DFT results

Task: estimate the MS-B86bl result for Si2Ge3C in Imm2 (+1% biaxial strain in (001), no Poisson relaxation).
Answer: average DOS within approximately ±0.2 eV of the Fermi level 0.024 states/eV per atom, strain energy per atom 2.674 meV per atom and average in-plane stress (tensile positive) 2.336 GPa

Q: What does GGA-PBEsol give for GaInAg2Se4 in I-4?
A: The lowest q = 0 optical phonon frequency ν_opt (minus sign if imaginary) is 25.49 cm-1.

Task: estimate the GGA-PBEsol result for IrLiRb2Br6 in P-3m1 (biaxially strained by -1.2% in the (11-20) plane).
Answer: V/N 29 Å3/atom

Q: What does MN15-L give for MnP-type WP in Pnma?
A: The average DOS within approximately ±0.2 eV of the Fermi level is 0.351 states/eV per atom.